First-principles data

Q: What does r2SCAN+rVV10 give for a monoclinic ZrTe3(001)/monoclinic Pd7Se2(001) stack?
A: The separation work is 1.17 J/m^2, the shortest film–substrate distance is 2.62 Å and the work function difference (film minus the substrate) is 0.02 eV.

Task: estimate the r2SCAN+rVV10 result for a cubic PtP2(110)/trigonal Si3N4(10-10) stack.
Answer: separation work 1.95 J/m^2, shortest film–substrate distance 1.68 Å and interface dipole (ID) 0.46 eV

Task: estimate the r2SCAN+rVV10 result for the Rh(001)/TiO2-terminated cubic perovskite-structured BaTiO3(001) interface (remark: this method failed a lab check: a work of adhesion's change between two substrates).
Answer: ideal work of separation (W_sep) 1.98 J/m^2, W_ad (capped at 2γ_metal) 1.98 J/m^2 and contact angle 111 °

Task: estimate the r2SCAN+rVV10 result for a γ′-Cu3Al(001)/cubic TiC(100) stack.
Answer: separation work 2.21 J/m^2, shortest film–substrate distance 1.95 Å and work function difference (film minus the substrate) 0.25 eV